Simulation summary

formula  symmetry  system  functional  calculated band-gap energy [eV]
HfMo2Cr  P2/m  +3.38% shear strain between [010] and [100]  PBE  0.0
Hf2NTe  Pmm2  -  vdW-DF2  0.0
Ga6P5As  P3m1  -  HSE06@PBE  1.7
AuBiS2  Amm2  -  PBEsol  0.0